Calculated properties

DD-PBE0 on HSE06 geometries predicts that Sb on Si's site next to Se on Si's site in diamond cubic Si in Fd-3m (charge 0, spin 1/2, about C3v symmetry, nucleus: Si with 3 Si at 2.33 to 2.34 Å and 1 Se at 2.42 Å, with the most spin, mean of 3 alike) (remark: probably depends on the cell's size; the isotropic part lacks core polarization) has a ²⁹Si isotropic hyperfine coupling constant of -17.2 MHz and an axial component b of the ²⁹Si hyperfine tensor (A∥ = a + 2b) of -10.4 MHz.